| Formula | Space group | System | Theory | Result | experiment |
|---|---|---|---|---|---|
| BaNdCr2O6 | P4/mmm | - | PBE | formation enthalpy -2.51 eV per atom | - |
| Br2Cs2HgO | C2/m | - | r2SCAN+rVV10 | cell volume per atom 32.8 Å3/atom | - |
| barium lead bismuth oxide (Ba2PbBiO6) | R-3 | - | r2SCAN | net spin moment 0.00 μB per atom | - |
| BaLu(BO3)(CO3) | P21/m | - | PBE | formation enthalpy -2.65 eV per atom | - |
| scandium aluminum carbide (ScAl3C3) | P63/mmc | - | PBE | ρ 3.28 g/cm^3; energy above the convex hull of competing phases -88 meV per atom; cohesive energy 5.78 eV per atom; density of states at the Fermi level 0.01 per eV per atom | - |
| rubidium chromium fluoride (Rb2CrF6) | P-3m1 | - | PBE | largest site-resolved magnetic moment 1.59 μB; saturation magnetization 0.15 T; ferromagnetic stabilization energy relative to the lowest competing magnetic order 0.0 meV per magnetic atom | - |
| lithium zirconium titanium oxide (Li2ZrTiO4) | I-4m2 | - | r2SCAN | formation enthalpy -2.87 eV per atom | - |
| AsCl6InRb2 | Fm-3m | - | r2SCAN+rVV10 | net spin moment 0.00 μB per atom | - |
| potassium copper telluride (KCuTe) | P63/mmc | gap: HSE06, wavelength: 589, thickness: 500 | r2SCAN with spin-orbit coupling, by independent particles and with the shift to HSE06's gap | polarization anisotropy of the absorption onset with spin-orbit coupling 1.86 eV; maximum theoretical photovoltaic efficiency of a 500 nm thick absorber layer including spin-orbit coupling 28.4 %; high-frequency dielectric constant in the independent-particle approximation with spin-orbit coupling 6.14 | - |
| lead copper oxide (PbCu2O3) | Cmme | - | r2SCAN | largest site-resolved magnetic moment 0.57 μB; saturation magnetization 0.00 T; ferromagnetic stabilization energy relative to the lowest competing magnetic order -65 meV per magnetic atom | - |
| magnesium nickel cobalt oxide (Mg2NiCo2O5) | P-1 | - | r2SCAN+U | formation enthalpy -1.96 eV per atom | - |
| ZrMoN3 | Cmcm | - | a learned potential, which relaxed it where DFT didn't | MLIP-relaxed volume 10.52 Å3/atom; formation energy ΔE_f predicted by a machine-learned interatomic potential (MLIP) for its own relaxed structure -0.863 eV per atom; distance to the convex hull for the structure optimised solely with a machine-learnt potential 131 meV per atom | - |
| Ba2AsF | P4/nmm | - | r2SCAN+rVV10 | cell volume per atom 29.3 Å3/atom | - |
| Li-Ba-Ag compound Li2BaAg2 | I4/mmm | - | r2SCAN+rVV10 | formation enthalpy -0.14 eV per atom | - |
| AlU3O6(OH)6 | R-3 | - | r2SCAN+U | cell volume per atom 11.6 Å3/atom | - |
| CoNb3S6 | P6322 | - | r2SCAN | ρ 5.03 g/cm^3; energy above the convex hull of competing phases -22 meV per atom; cohesive energy 5.38 eV per atom; density of states at the Fermi level 0.34 per eV per atom | density = 5.14 g/cm³ (X-ray) |